| Crystal | Symmetry | System | Method | Result |
|---|---|---|---|---|
| elpasolite K2LiAlH6 | - | - | LAK | E_onset (α = 10 μm⁻¹) 5.853 eV; 589 nm reflectivity 8.688 %; real refractive index (589 nm) 1.836; imaginary part of the refractive index at 589 nm 0.000; real refractive index (193 nm) 2.936; imaginary part of the refractive index at 193 nm 1.427 |
| cubic La3Cu3Sb4 | I-43d | - | r²SCAN | E_onset (α = 10 μm⁻¹) 1.277 eV; 589 nm reflectivity 50.24 %; real refractive index (589 nm) 4.363; imaginary part of the refractive index at 589 nm 2.513; real refractive index (193 nm) 1.203; imaginary part of the refractive index at 193 nm 2.126 |
| rhombohedral NaClF6 | R-3 | - | PBEsol | E_onset (α = 10 μm⁻¹) 2.966 eV; 589 nm reflectivity 14.32 %; real refractive index (589 nm) 2.218; imaginary part of the refractive index at 589 nm 0.000 |
| rhombohedral ordered Cd0.25Zn0.75O | R-3m | - | AK13 | E_onset (α = 10 μm⁻¹) 3.037 eV; 589 nm reflectivity 15.45 %; real refractive index (589 nm) 2.295; imaginary part of the refractive index at 589 nm 0.014; real refractive index (193 nm) 2.182; imaginary part of the refractive index at 193 nm 0.771 |
| Ba3ZnSe4 | R-3c | +1.6% uniaxial strain along [0001] | B1WC | E_onset (α = 10 μm⁻¹) 3.526 eV; 589 nm reflectivity 16.47 %; real refractive index (589 nm) 2.366; imaginary part of the refractive index at 589 nm 0.000; real refractive index (193 nm) 2.326; imaginary part of the refractive index at 193 nm 1.853 |
| orthorhombic ScSeCl | Pmmn | - | r²SCAN50 | E_onset (α = 10 μm⁻¹) 5.603 eV; 589 nm reflectivity 12.57 %; real refractive index (589 nm) 2.099; imaginary part of the refractive index at 589 nm 0.000; real refractive index (193 nm) 3.205; imaginary part of the refractive index at 193 nm 1.352 |
| cubic Ba2MgSeO6 | Fm-3m | - | TASK | E_onset (α = 10 μm⁻¹) 7.430 eV; 589 nm reflectivity 10.37 %; real refractive index (589 nm) 1.950; imaginary part of the refractive index at 589 nm 0.000; real refractive index (193 nm) 2.073; imaginary part of the refractive index at 193 nm 0.027 |
| tetragonal MgC2 | P4_2/mnm | - | MS2 | E_onset (α = 10 μm⁻¹) 4.802 eV; 589 nm reflectivity 13.96 %; real refractive index (589 nm) 2.193; imaginary part of the refractive index at 589 nm 0.000; real refractive index (193 nm) 2.436; imaginary part of the refractive index at 193 nm 2.016 |
| K2Hf2O5 | C2/m | - | SCAN+rVV10 | E_onset (α = 10 μm⁻¹) 5.861 eV; 589 nm reflectivity 8.319 %; real refractive index (589 nm) 1.811; imaginary part of the refractive index at 589 nm 0.000; real refractive index (193 nm) 2.444; imaginary part of the refractive index at 193 nm 0.403 |
| monoclinic W3Se3S2Te | Cm | - | r²SCANh | E_onset (α = 10 μm⁻¹) 2.391 eV; 589 nm reflectivity 35.65 %; real refractive index (589 nm) 3.964; imaginary part of the refractive index at 589 nm 0.019; real refractive index (193 nm) 2.312; imaginary part of the refractive index at 193 nm 2.476 |
| HfPtSSe3 | Cm | - | rev-vdW-DF2 | E_onset (α = 10 μm⁻¹) 1.119 eV; 589 nm reflectivity 40.79 %; real refractive index (589 nm) 3.472; imaginary part of the refractive index at 589 nm 1.859; real refractive index (193 nm) 1.682; imaginary part of the refractive index at 193 nm 1.992 |
| Li2Ge2S3 | C2/m | on the lattice of Li2Ge2Se3 | HSE06 | E_onset (α = 10 μm⁻¹) 2.531 eV; 589 nm reflectivity 25.38 %; real refractive index (589 nm) 3.028; imaginary part of the refractive index at 589 nm 0.081; real refractive index (193 nm) 2.026; imaginary part of the refractive index at 193 nm 1.298 |